Computed values

compound, space group, system, method, result, lab value
ordered Ta0.5Nb0.5P, No. 187, "(11-20)-oriented surface, 9.9 Å slab", GGA-PBEsol, mean nearest-neighbour distance 2.480 Å; height difference between the highest and lowest nuclei in the film 8.264 Å; minimum interatomic distance 2.439 Å, -
Zr3N4, I-43d, "neutral Li interstitial, 28-atom cell, Zr-rich", GGA-PBEsol, ΔEf 0.6 eV, -
ordered In0.5Al0.5As0.25P0.25Sb0.5, No. 6, -, GGA-PBE, cell volume per atom 29 Å³ per atom, -
SnPbTe2, R-3m, -, DFT-LDA, theoretical largest eigenvalue gap in the neighborhood of the Fermi level 0.259 eV; theoretical energy of the lowest unoccupied state relative to the highest occupied state 0.259 eV, -
Mg2Sb3, No. 164, -, r²SCAN, electronic density of states near the Fermi level (within about 0.2 eV) 0.308 states/eV per atom, -
AlB2-type HfB2, No. 191, "point defect Mg_Hf, 25% Mg substitution", revPBE, electronic density of states near the Fermi level (within about 0.4 eV) 0.151 states/eV per atom, -
Co2Cu3, Immm, -, EAM (force field), G_Hill 57.34 GPa; polycrystalline Young's modulus (Hill) 150.2 GPa, -
rock-salt InN, -, "point defect V_In (q = 0), 32-site supercell, μ_In at the In-rich limit", GGA-PBE, ΔEf 3.6 eV, -
Zr2CoP, No. 11, "(010)-oriented surface, 5.5 Å slab", DFT-LDA, electronic density of states near the Fermi level (within about 0.2 eV) 1.038 states/eV per atom, -
CdMg2O3, No. 119, "point defect Cu_Mg, 10% Cu substitution", GGA-PBE, theoretical largest eigenvalue gap in the neighborhood of the Fermi level 0.293 eV; theoretical energy of the lowest unoccupied state relative to the highest occupied state 0.293 eV, -
HfZrCN, No. 11, "(010)-oriented surface, 6.5 Å slab", GGA-PBE, electronic density of states near the Fermi level (within about 0.2 eV) 0.469 states/eV per atom, -
hcp Pd, -, "(10-10)-oriented surface, 19.2 Å slab", revPBE, γ_surf 1.2 J/m², "Pd (fcc, Fm-3m): mean surface energy = 2.1 J/m²"